According to HSE06@PBE, Ge1 In2 O7 Si1 (space group Cm) has a calculated electronic band gap of 3.95 eV.
At the DFT (PBE) level, a (1 0 0) slab of Ga2 La1 Ni1 (space group Cmmm) (d_slab = 8.5 Å) shows a density of states within about 0.2 eV of the Fermi energy of 0.979 states/eV per atom.
At the rVV10 level, ordered Sn0.5Ge0.5Se (space group Pmc21) shows a formation energy from the elements of -0.36 eV per atom.
According to PET-OMat-S (machine-learned potential), O8 Ti1 V2 W1 (space group Pm) has a bulk modulus B0 of 193 GPa.
At the DFT (PBEsol) level, In(Mg) in B4 Mg1 Sc1 (space group Pmmm) (substitution level 1/4) shows an energy of substitution of 1.88 eV.
According to PBEsol0, Al1 As1 Bi1 Fe1 O6 (space group R3) has a largest local magnetic moment (spin contribution) of 4.239 Bohr magnetons.
At the DFT (PBEsol) level, ordered PbGe2.5Si2.5 (space group P3m1) shows a lattice parameter along the a axis of 4.079 angstrom and a lattice constant c of 20.07 angstrom.
According to DFT (r2SCAN), an isolated sheet of As1 Br1 Cu1 Zn1 (space group R3m) (2-layer-thick film) has a density of states within about 0.2 eV of the Fermi energy of 0.237 states/eV per atom.
At the DFT (PBE) level, Ti(W) in W (tungsten) (substitution level 1/32) shows a density of states within about 0.4 eV of the Fermi energy of 0.441 states/eV per atom.
According to PBE+D3(BJ), an isolated sheet of romarchite (tin monoxide) (5-layer-thick film) has a cleaving energy of 0.57 J/m^2.
At the DFT (PBEsol) level, a (0 0 1) slab of ordered Zr0.5Ti0.5O2 (space group I41/a) (d_slab = 7.8 Å) shows a specific surface energy of 1.06 J/m^2.
At the SevenNet-0 (machine-learned potential) level, a (1 1 0) slab of Ni1 Pt1 Si2 (space group Pmc21) (d_slab = 8.8 Å) shows a specific surface energy of 0.85 J/m^2.